G₀W₀@r2SCAN run on Ca₃Zr₂O₇ (Cmcm) finished: computed least direct gap by G0W0, before the exciton = 5.77 eV
G₀W₀@r2SCAN run on K₂BaMo₂O₈ (R3̄m), gap: G0W0 finished: computed least direct gap by G0W0, before the exciton = 7.42 eV
G₀W₀@r2SCAN run on Rb₃NaEr₂(IO₃)F₉ (R3m), gap: G0W0 (remark: 4f levels left out) finished: computed least direct gap by G0W0, before the exciton = 8.45 eV
G₀W₀@r2SCAN run on Li2MgNb4O8 (R-3m), gap: G0W0 finished: computed least direct gap by G0W0, before the exciton = 2.57 eV